DFT results

At the r²SCAN with HSE06 band edges level, Re_Hf in ordered Hf₀.₅Zr₀.₅O₂ (#4) (ordered phase of the alloy, optimal growth conditions for incorporation, chemical potentials of 0 eV (Re) and -6.48 eV (Hf) relative to their elemental references) (remark: an unsure finite-size correction; not checked against measurements) shows an E_form at the VBM (q = -5) of 24.73 eV.
At the HSE06 level, B_O in bixbyite La₂O₃ (each chemical potential set to the energy per atom of the pure element) (remark: not checked against measurements) shows an E_form at the VBM (q = +4) of -6.82 eV, an E_form at the VBM (q = +2) of 0.04 eV, an E_form at the VBM (q = +1) of 4.14 eV, an E_form at the VBM (q = 0) of 8.26 eV, an E_form at the VBM (q = -1) of 12.45 eV and an E_form at the VBM (q = -2) of 17.18 eV.
At the r²SCAN+rVV10 with HSE06 band edges level, Ba_Hf in 1T-HfS₂ (dopant-favourable growth limit, (Δμ_Ba, Δμ_Hf) = (-5.23, -5.1) eV with respect to the elements) (remark: not converged with the cell's size; a lower state may be missing; not checked against measurements) shows an E_form at the VBM (q = -1) of 4.63 eV.
According to r²SCAN+rVV10 with HSE06 band edges, B_Sb in ordered AlSb₀.₅As₀.₅ (#115) (ordered phase of the alloy, optimal growth conditions for incorporation, chemical potentials of -0.1 eV (B) and -0.48 eV (Sb) relative to their elemental references) (remark: not checked against measurements) has an E_form at the VBM (q = -2) of 3.49 eV and a defect formation energy at mid-gap of 2.16 eV.